Calculated properties

vdW-DF-C09 gives SnMoS4 (P-6m2) (-1.2% biaxial strain in the (0001) plane) a volume of 19.1 Å³/atom.
MACE-MPA-0 (machine-learned potential) predicts that rhombohedral K4CrPtF12 (R-3m) (+1.5% biaxial strain in the (0001) plane) has a volume of 18.0 Å³/atom.